LAK on r2SCAN geometries gives a Ga atom (bonded to 4 O; 3.74 Å from the defect) at an O vacancy holding one H (charge +1; as H on metal; the missing O was bonded to 1 In, 1 Ga and 1 Zn; nearest metals Ga at 1.9 Å, In at 2.2 Å, Zn at 2.2 Å, Ga at 3.4 Å and Ga at 3.6 Å) in non-crystalline In–Ga–Zn oxide with [In]:[Ga]:[Zn] = 1:4:1 (remark: such values missed their lab check; a learned potential made the glass) a quadrupole interaction constant C_Q of the ⁷¹Ga nucleus of -11.7 MHz.